Simulation summary

1. Sr3Hg2P4 in C2/m: DFT (r2SCAN) lowest optical phonon at the zone centre (negative if imaginary) 50.18 cm⁻¹
2. Ba1 Mg2 O7 Si2 in No. 15, (001) biaxial strain, ε = +3%: DFT (PBEsol) lowest optical phonon at the zone centre (negative if imaginary) 45.98 cm⁻¹
3. C34H20F4O2 in No. 2: rVV10 lowest optical phonon at the zone centre (negative if imaginary) 53.13 cm⁻¹
4. HfPtO4 in Cmmm: SevenNet-l3i5 (machine-learned potential) lowest optical phonon at the zone centre (negative if imaginary) 109.7 cm⁻¹